Computed values

## gaseous CoCp(PMe3)⁻, doublet, anion of: (cyclopentadienyl)(trimethylphosphine)cobalt
ωB97X-D3(BJ) results
remark: more diffuse functions might bind the anion more; the ion is at best metastable
Hirshfeld charge of the cobalt atom: -0.20 e
net Hirshfeld charge on the C₅H₅ ligand: -0.56 e
Hirshfeld fragment charge of PMe3: -0.25 e
Hirshfeld spin population on the Co atom: 1.15
Hirshfeld spin population ρs(Cp): 0.01
Hirshfeld α − β electron population of the P(CH₃)₃ ligand: -0.15